DFT results

Pb4Cd2Se5Te (space group #164), (0001)-plane biaxial strain: +1.5%, cell clamped out of plane by PBEsol => elastic strain energy 4.646 meV/atom, ⟨σ∥⟩ (tension positive) 1.775 GPa
In6NP4As (space group #146), (0001)-plane biaxial strain: -2% by r2SCAN+rVV10 => elastic strain energy 9.560 meV/atom, ⟨σ∥⟩ (tension positive) -3.291 GPa
ordered Mg0.5Cd0.5Te (space group #160), under uniaxial strain of -2% in the [0001] direction by PBEsol => elastic strain energy 1.935 meV/atom, uniaxial stress (tension positive) -0.884 GPa
beryllium selenide (space group #136), under uniaxial strain of -2% in the [001] direction by r2SCAN => elastic strain energy 3.354 meV/atom, uniaxial stress (tension positive) -2.972 GPa
HgIn4Sb4S (space group #160), under uniaxial strain of +2% in the [1-100] direction by r2SCAN => elastic strain energy 1.856 meV/atom, uniaxial stress (tension positive) 0.899 GPa
ordered Mg0.4Zn0.6O (space group #139), (001)-plane biaxial strain: +3%, cell clamped out of plane by rigid-ion Morse (force field) => elastic strain energy 19.09 meV/atom, ⟨σ∥⟩ (tension positive) 10.01 GPa
HgTl2PbCl4 (space group #12), (100)-plane biaxial strain: -3%, cell clamped out of plane by r2SCAN+SOC => elastic strain energy 9.516 meV/atom, ⟨σ∥⟩ (tension positive) -1.806 GPa
ditantalum silicide (space group #164), (10-10)-plane biaxial strain: -2% by MACE-MPA-0 (machine-learned potential) => elastic strain energy 8.979 meV/atom, ⟨σ∥⟩ (tension positive) -4.505 GPa
TeS (space group #1), (001)-plane biaxial strain: -2% by optPBE-vdW => elastic strain energy 1.741 meV/atom, ⟨σ∥⟩ (tension positive) -0.439 GPa
HfZrTi2Ni4Ge4 (space group #6), [010], [001] shear strain component = +2.25% by r2SCAN+rVV10 => elastic strain energy 2.307 meV/atom, shear stress 2.108 GPa
SrSi2-type barium disilicide, (111)-plane biaxial strain: -2% by r2SCAN => elastic strain energy 8.979 meV/atom, ⟨σ∥⟩ (tension positive) -2.927 GPa
Zn3S2Te (space group #119), under uniaxial strain of -0.5% in the [001] direction by Stillinger-Weber (force field) => elastic strain energy 0.110 meV/atom, uniaxial stress (tension positive) -0.304 GPa
W2MoGeC4 (space group #156), (11-20)-plane biaxial strain: +0.5% by PET-OMat-S (machine-learned potential) => elastic strain energy 0.547 meV/atom, ⟨σ∥⟩ (tension positive) 1.450 GPa
Cd2Hg4STe5 (space group #156), under uniaxial strain of +1.5% in the [1-100] direction by SOGGA => elastic strain energy 0.679 meV/atom, uniaxial stress (tension positive) 0.527 GPa
zinc-blende aluminum nitride, under uniaxial strain of +0.75% in the [111] direction by LDA => elastic strain energy 0.742 meV/atom, uniaxial stress (tension positive) 3.231 GPa
AlB3N4 (space group #8), under uniaxial strain of +1.6% in the [100] direction by rev-vdW-DF2 => elastic strain energy 1.243 meV/atom, uniaxial stress (tension positive) 2.939 GPa